A C_Si-Si_C pair in 4H-carborundum (P63mc, hexagonal) (4H polytype, charge +1, spin 1/2, on the hexagonal site of C and the quasi-cubic site of Si, about Cs symmetry, nucleus: C with 1 C at 1.65 Å and 3 Si at 1.90 to 1.96 Å, 2.71 Å from the atom with the most spin, mean of 2 alike) was studied in PBEsol on HSE06 geometries, where its isotropic ¹³C hyperfine coupling a equals 3.73 MHz, its axial ¹³C hyperfine coupling b (A∥ = a + 2b) equals 1.37 MHz and its net spin on the atom (in its Voronoi cell) equals 0.012 electrons.